Computed values

Compound	Symmetry	Case	Method	Result	experimental value
NiFe	R-3m	+1% biaxial strain in the (0001) plane	DFT (PBEsol)	DOS near EF (about ±0.2 eV) 0.910 states/eV per atom; Fermi-surface average of vF 3.417 10⁵ m/s; spin polarization near EF -52.24 %; largest local magnetic moment (spin contribution) 2.437 μ_B; half-trace of the in-plane stress tensor (compression negative) 4.026 GPa	unstrained Fe0.5Ni0.5 (alloy, Fm-3m): ordered moment = 2.54 μB (single crystal, for Fe, 300 K, disordered, neutron scattering)
VPt2Se4Te2	C2/m, #12	-	DFT (PBE)	DOS near EF (about ±0.2 eV) 0.551 states/eV per atom; spin polarization near EF 61.97 %; largest local magnetic moment (spin contribution) 1.471 μ_B	-